Compound  System  Theory  Remark  log10 uptake rate on W(110) minus log10 uptake rate on Si3N4 at 150 °C  log10 uptake rate on W(110) minus log10 uptake rate on Si3N4 at 250 °C  log10 uptake rate on W(110) minus log10 uptake rate on Si3N4 at 350 °C
bare W(110) versus amorphous Si3N4 with 4.3 NH2 and 4.3 NH per nm²  initial uptake of Hf(NO3)4 after the inhibitor (dimethylamino)trimethylsilane (100 Pa; a layer with a one-molecule gap in each cell wherever it stays), precursor at 10 Pa  transition-state theory on r²SCAN+rVV10 (no better than guessing on published processes)  this method missed its lab check on sticking probabilities; first steps on ideal surfaces, not a film's selectivity; one patch of a glass that a learned potential made; the slab has a lower form; this approach missed its lab check on selectivity; uptake on Si3N4 may be too high; uptake on W(110) may be too high  0.0  0.7  1.7